DFT results

Within DFT (PBE), a neutral Ge vacancy defect (Vac$_{Ge}$) in Ta$_2$SiGe [Imm2, no. 44] (32 atoms per supercell) is found to have an average outward relaxation of the first-neighbor shell around the defect of -0.059 angstrom and a maximum change in position of a host atom of 0.101 angstrom.
Within DFT (PBEsol), a neutral Zr vacancy defect (Vac$_{Zr}$) (4-fold site) in HfZr$_2$SiO$_8$ [I-4, no. 82] (24 atoms per supercell) is found to have an average outward relaxation of the first-neighbor shell around the defect of 0.045 angstrom and a maximum change in position of a host atom of 0.288 angstrom.
Within DFT (PBE), a neutral O vacancy defect (Vac$_{O}$) (site 3 of 5) in CdZn$_4$O$_5$ [Cm, no. 8] (30 atoms per supercell) is found to have an average outward relaxation of the first-neighbor shell around the defect of -0.174 angstrom and a maximum change in position of a host atom of 0.359 angstrom.
A neutral Mg-on-I antisite in CdI2-type MgI2 [P-3m1] (27-atom cell) was studied in PBE+D3(BJ), where its average outward relaxation of the first-neighbor shell around the defect equals -0.642 angstrom and its maximum change in position of a host atom equals 0.654 angstrom.
A neutral Al-on-Ga antisite (site 1 of 2) in AlGaP2 [P-4m2] (24-atom cell) was studied in DFT (PBE), where its average outward relaxation of the first-neighbor shell around the defect equals -0.005 angstrom and its maximum change in position of a host atom equals 0.005 angstrom.
Within DFT (PBE), a neutral Si vacancy defect (Vac$_{Si}$) (next to 2 Mo, 5 Si and 3 W) in W$_3$MoSi$_8$ [Pmmm, no. 47] (24 atoms per supercell) is found to have an average outward relaxation of the first-neighbor shell around the defect of -0.022 angstrom and a maximum change in position of a host atom of 0.124 angstrom.
A neutral N vacancy defect (Vac$_{N}$) (site 3 of 4) in YScIn$_2$N$_4$ [Pmm2, no. 25] (32 atoms per supercell) was studied in DFT (r2SCAN), where its average outward relaxation of the first-neighbor shell around the defect equals 0.041 angstrom and its maximum change in position of a host atom equals 0.164 angstrom.
Within DFT (r2SCAN), a neutral Sn vacancy defect (Vac$_{Sn}$) (6-fold site) in Sn$_4$As$_3$ [R-3m, no. 166] (28 atoms per supercell) is found to have an average outward relaxation of the first-neighbor shell around the defect of 0.056 angstrom and a maximum change in position of a host atom of 0.118 angstrom.
A neutral Zn vacancy defect (Vac$_{Zn}$) in Ni$_2$ZnGe [Fm-3m, no. 225] (32 atoms per supercell) was studied in DFT (PBEsol), where its average outward relaxation of the first-neighbor shell around the defect equals -0.026 angstrom and its maximum change in position of a host atom equals 0.046 angstrom.
A neutral Na-on-Ni antisite in Na2NiO2 [Immm] (35-atom cell) was studied in DFT (r2SCAN), where its average outward relaxation of the first-neighbor shell around the defect equals 0.266 angstrom and its maximum change in position of a host atom equals 0.281 angstrom.
Within PBE+D3(BJ), a neutral Se vacancy defect (Vac$_{Se}$) (next to 3 Ti) in TiSnSe$_4$ [P-3m1, no. 164] (24 atoms per supercell) is found to have an average outward relaxation of the first-neighbor shell around the defect of 0.280 angstrom and a maximum change in position of a host atom of 0.294 angstrom.
A neutral Fe vacancy in NiFeSb [R3m] (24-atom cell) was studied in DFT (r2SCAN) (remark: doubtful: the result may have an error that comes from the set-up or the analysis), where its average outward relaxation of the first-neighbor shell around the defect equals -0.002 angstrom.
Within DFT (PBE), a neutral Au vacancy defect (Vac$_{Au}$) (next to 6 Au, 2 Pd and 4 Pt) in PtPdAu$_2$ [P2/m, no. 10] (32 atoms per supercell) is found to have an average outward relaxation of the first-neighbor shell around the defect of -0.057 angstrom and a maximum change in position of a host atom of 0.094 angstrom.
A neutral O vacancy defect (Vac$_{O}$) in corundum-type indium oxide (30 atoms per supercell) was studied in DFT (PBE), where its average outward relaxation of the first-neighbor shell around the defect equals -0.061 angstrom and its maximum change in position of a host atom equals 0.225 angstrom.
A neutral Ga vacancy defect (Vac$_{Ga}$) (site 3 of 4) in Ga$_4$SeS$_3$ [P3m1, no. 156] (32 atoms per supercell) was studied in PBE+D3(BJ), where its average outward relaxation of the first-neighbor shell around the defect equals 0.022 angstrom and its maximum change in position of a host atom equals 0.882 angstrom.
Within PBE+D3(BJ), a neutral Se-on-Te antisite in Mo2S2SeTe [P3m1] (24-atom cell) is found to have an average outward relaxation of the first-neighbor shell around the defect of -0.028 angstrom and a maximum change in position of a host atom of 0.028 angstrom.
A neutral K vacancy defect (Vac$_{K}$) in potassium hexafluorobismuthate [Ia-3, no. 206] (32 atoms per supercell) was studied in DFT (PBE), where its average outward relaxation of the first-neighbor shell around the defect equals 0.071 angstrom and its maximum change in position of a host atom equals 0.118 angstrom.
Within PBE+D3(BJ), a neutral Te vacancy (site 8 of 8) in W3MoTe8 [Pm] (24-atom cell) is found to have an average outward relaxation of the first-neighbor shell around the defect of 0.085 angstrom and a maximum change in position of a host atom of 0.291 angstrom.
Within DFT (PBE), a neutral Mg-on-Au antisite in MgAu2SiO4 [P-3m1] (32-atom cell) is found to have an average outward relaxation of the first-neighbor shell around the defect of 0.046 angstrom and a maximum change in position of a host atom of 1.436 angstrom.
A neutral Zr vacancy defect (Vac$_{Zr}$) (site 2 of 3) in Zr$_{10}$Al$_6$O [P-31m, no. 162] (34 atoms per supercell) was studied in DFT (PBE), where its average outward relaxation of the first-neighbor shell around the defect equals -0.123 angstrom and its maximum change in position of a host atom equals 0.258 angstrom.
Within DFT (PBEsol), a neutral S vacancy (site 1 of 6) in CdZn5S6 [P3m1] (36-atom cell) is found to have an average outward relaxation of the first-neighbor shell around the defect of -0.254 angstrom and a maximum change in position of a host atom of 0.564 angstrom.
Within DFT (r2SCAN), a neutral Nb vacancy defect (Vac$_{Nb}$) in TaNbC$_2$ [P-6m2, no. 187] (32 atoms per supercell) is found to have an average outward relaxation of the first-neighbor shell around the defect of 0.045 angstrom and a maximum change in position of a host atom of 0.112 angstrom.
A neutral Mg vacancy in MgGeN2 [P3m1] (36-atom cell) was studied in DFT (PBEsol), where its average outward relaxation of the first-neighbor shell around the defect equals -0.004 angstrom and its maximum change in position of a host atom equals 0.066 angstrom.
A neutral Au vacancy in Au [Fm-3m] (27-atom cell) was studied in DFT (PBE), where its average outward relaxation of the first-neighbor shell around the defect equals -0.058 angstrom and its maximum change in position of a host atom equals 0.058 angstrom.